Simulation summary

Task: estimate the HISS result for Si-site N complexed with H in the vicinity of the Si(001)–Si₃N₄ interface (Si side of interface 1, d = 2.1 Å) (remark: one site in one model; one charge is only metastable; includes a wider rearrangement of the stack; the same calculation in HSE06 missed its lab check).
Answer: defect level (+2/0) above EV of silicon -0.23 eV and defect level (+1/0) above EV of silicon -0.56 eV